{"compound": "Nb₂Ir₃", "space_group": "I4/mmm", "method": "rMS-RPBEl", "DOS within ~0.2 eV of EF [states/eV per atom]": 0.865}
{"compound": "Y₃Ru₂Zn₄", "space_group": "C2/m", "system": "+3% biaxial strain parallel to (001), zero out-of-plane strain", "method": "HSEsol", "DOS within ~0.2 eV of EF [states/eV per atom]": 0.460, "strain energy [meV per atom]": 20.49, "average in-plane normal stress (+ tensile, − compressive) [GPa]": 5.364}
{"compound": "Ti2NbWC3", "space_group": "Cm", "method": "GGA-PBEsol", "remark": "doubtful: the average over energy may be far from the value at the Fermi level itself, and can even change the other way", "DOS within ~0.2 eV of EF [states/eV per atom]": 0.384}
{"compound": "Cr₅Al₂C₃", "space_group": "R3̄m", "method": "GGA-PBEsol", "DOS within ~0.2 eV of EF [states/eV per atom]": 0.912, "spin polarization near the Fermi level [%]": 9.78, "maximum site-projected spin moment [Bohr magnetons]": 0.582}
{"compound": "BaYCu₂Pb₂", "space_group": "P3̄m1", "method": "HSE", "DOS within ~0.2 eV of EF [states/eV per atom]": 0.346}
{"compound": "Ir₃B₂", "space_group": "Imma", "system": "-0.5% uniaxial strain parallel to [001]", "method": "r²SCAN", "DOS within ~0.2 eV of EF [states/eV per atom]": 0.336, "strain energy [meV per atom]": 0.454, "longitudinal stress in uniaxial tension (+) or compression (−) [GPa]": -2.297}
{"compound": "B20 PtAl", "space_group": "P213", "system": "+1% uniaxial strain along [110]", "method": "GGA-PBEsol", "DOS within ~0.2 eV of EF [states/eV per atom]": 0.203, "strain energy [meV per atom]": 0.944, "longitudinal stress in uniaxial tension (+) or compression (−) [GPa]": 2.053}
{"compound": "BaPtAs₂", "space_group": "Cmcm", "method": "r²SCAN-L", "DOS within ~0.2 eV of EF [states/eV per atom]": 0.349}